IMo₃S₃ (R3̄, No. 148), point defect Sᵢ×, pure-element reservoirs, 28-atom supercell; r²SCAN+SOC (remark: doubtful: it includes the strain energy of another functional's geometry); E_f 2.06 eV
As₂CuNiSr₂ (P6̄m2, No. 187), point defect V_As× (next to 3 Ni), pure-element reservoirs, 24-atom supercell; r²SCAN+SOC (remark: doubtful: it includes the strain energy of another functional's geometry); E_f 4.09 eV
AlAu₆Y (C2/m, No. 12), point defect V_Y×, pure-element reservoirs, 32-atom supercell; HSE06 hybrid DFT (remark: doubtful: it includes the strain energy of another functional's geometry); E_f 3.07 eV
Ag₄Se₈Sn₃ (R3̄m, No. 166), point defect Se_Sn×, pure-element reservoirs, 30-atom supercell; r2SCAN meta-GGA; E_f 2.25 eV
Pd₃Pt (I4/mmm, No. 139), point defect V_Pd× (site 1 of 2), Pd-rich limit, 32-atom supercell; SevenNet-l3i5 (machine-learned potential); E_f 1.07 eV
Ca2GaAl (Cmcm), neutral H interstitial, 32-atom cell, from the pure elements; HSE06 hybrid DFT (remark: doubtful: it includes the strain energy of another functional's geometry); E_f -0.36 eV
MgO₃Si (Imm2, No. 44), point defect V_O× (site 4 of 4), pure-element reservoirs, 30-atom supercell; r2SCAN meta-GGA; E_f 6.73 eV
Mo₅Ti₂V (I4/mmm, No. 139), point defect Ti_Mo× (next to 8 Mo), pure-element reservoirs, 32-atom supercell; optB88-vdW (remark: doubtful: it includes the strain energy of another functional's geometry); E_f 0.25 eV